Calculated properties

Q: What does DFT-HSE06 give for Bi on Al's site in alpha-Al2O3 (R-3c) (net spin 0 μB at charge 0 and 1 μB at charge -1) (remark: such values missed their lab check)?
A: The E(q = 0, Req of q = -1) − E(q = 0, Req of q = 0) is 1.54 eV, the Huang–Rhys factor in charge state 0, starting from the geometry of charge state -1 is 43, the effective phonon energy ħΩ in charge state 0, along the 0/-1 configuration coordinate is 29 meV, the E(q = -1, Req of q = 0) − E(q = -1, Req of q = -1) is 1.55 eV, the Huang–Rhys factor in charge state -1, starting from the geometry of charge state 0 is 48 and the effective phonon energy ħΩ in charge state -1, along the 0/-1 configuration coordinate is 26 meV.

Q: What does DFT-HSE06 give for Ge_Si-N_Si in c-silicon (net spin moment: 1 μB for charge 0, 0 μB for charge -1) (remark: such values missed their lab check)?
A: The E(q = 0, Req of q = -1) − E(q = 0, Req of q = 0) is 0.32 eV, the Huang–Rhys factor in charge state 0, starting from the geometry of charge state -1 is 19, the effective phonon energy ħΩ in charge state 0, along the 0/-1 configuration coordinate is 17 meV, the E(q = -1, Req of q = 0) − E(q = -1, Req of q = -1) is 0.23 eV, the Huang–Rhys factor in charge state -1, starting from the geometry of charge state 0 is 14 and the effective phonon energy ħΩ in charge state -1, along the 0/-1 configuration coordinate is 16 meV.

Q: What does DD-r2SCAN give for Ba_Hf-H_i in baddeleyite-type hafnium oxide (net spin moment: 1 μB for charge -2, 0 μB for charge -3) (remark: one charge is never the lowest (negative U); such values missed their lab check)?
A: The E(q = -2, Req of q = -3) − E(q = -2, Req of q = -2) is 1.53 eV, the Huang–Rhys factor in charge state -2, starting from the geometry of charge state -3 is 52, the effective phonon energy ħΩ in charge state -2, along the -2/-3 configuration coordinate is 26 meV, the E(q = -3, Req of q = -2) − E(q = -3, Req of q = -3) is 2.09 eV, the Huang–Rhys factor in charge state -3, starting from the geometry of charge state -2 is 64 and the effective phonon energy ħΩ in charge state -3, along the -2/-3 configuration coordinate is 30 meV.